Calculated properties

Q: What does ωB97X-D3(BJ) give for gaseous MoBr2(CO)3 (name: dibromotricarbonylmolybdenum) (remark: a ground state's spin is unsure)?
A: The shortest distance from the central molybdenum atom to a ligand bromine atom is 2.427 Å, the max. central atom-ligand distance d(Mo-Br) is 2.473 Å, the shortest distance from the central molybdenum atom to a ligand carbon atom is 1.979 Å, the max. central atom-ligand distance d(Mo-C) is 2.000 Å, the Br–Mo–Br angle is 124 ° and the narrowest Br–Mo–C angle is 84 °.